LAK predicts that Ti₂HfSiS₈ in Pmmm (SL with (m, n) = (1, 1)) (remark: doubtful: it includes the strain energy of another functional's geometry) has an E_form of -1.2 eV per atom.
PBE gives Y₂TaNbO₈ in P2 (SL with (m, n) = (1, 1)) (remark: doubtful: it includes the strain energy of another functional's geometry) an E_form of -3.2 eV per atom.
PBEsol gives Ga₂AlAs₃ in P3m1 an E_form of -0.3 eV per atom.
PBE predicts that In2Al2As3Sb in C2 (remark: doubtful: it includes the strain energy of another functional's geometry) has an E_form of -0.3 eV per atom.